Simulation summary

With ωB97M-V/SMD//B3LYP-D4 with no outer waters, we obtain for Ru(C<sub>3</sub>H<sub>4</sub>N<sub>2</sub>)<sub>3</sub>(H<sub>2</sub>O)<sub>3</sub>³⁺ (aq) (octahedral, doublet, ligand bound by 3 ring N, protonated at ring N ×3; ligand, in any protonation state: imidazole) a net atomic charge of ruthenium from intrinsic atomic orbitals of 1.28 e, a mean intrinsic atomic orbital charge per imidazole ligand of 0.37 e, an IAO group charge averaged over the water ligands of 0.20 e, an IAO partial charge of the most positively charged hydrogen atom of 0.447 e and a spin population on Ru of 0.93.